Crystal  Functional  Remark  Result
surface step Ti(CH3)* + H* → Ti* + CH4* over Al-terminated Al3Ti(110)  rev-vdW-DF2  the saddle is only one stage's, and another may be higher; DFT didn't follow the whole path  Ti-C bond length in the transition state (breaking bond) 2.12 Å; dTS(C-H), forming bond 1.54 Å; modulus of the imaginary harmonic frequency of the transition structure on a rigid slab 942 cm⁻¹; q_Bader(ads) at the TS 0.24 e; ZPE(TS) − ZPE(reactant state) -0.02 eV
reaction Ti(CH3)(Cp)* → Ti(Cp)* + CH3* on Si-terminated C54-TiSi2(111)  rev-vdW-DF2  -  Ti-C bond length in the transition state (breaking bond) 2.35 Å; modulus of the imaginary harmonic frequency of the transition structure on a rigid slab 120 cm⁻¹; q_Bader(ads) at the TS 0.38 e; ZPE(TS) − ZPE(reactant state) -0.02 eV
reaction Ti(NH3)(Cp)* → Ti(NH3)* + (Cp)* on N/Ti-terminated TiN(100)  rev-vdW-DF2  -  Ti-C bond length in the transition state (breaking bond) 3.70 Å; modulus of the imaginary harmonic frequency of the transition structure on a rigid slab 82 cm⁻¹; q_Bader(ads) at the TS -0.03 e; ZPE(TS) − ZPE(reactant state) -0.05 eV
the reaction Ti(CH3)Cl2* → TiCl2* + CH3* on Al-terminated γ-TiAl(110)  rev-vdW-DF2  the saddle has no imaginary mode on a rigid slab; the saddle is mainly another motion than the bond's breaking  Ti-C bond length in the transition state (breaking bond) 3.97 Å; q_Bader(ads) at the TS -1.26 e; ZPE(TS) − ZPE(reactant state) -0.02 eV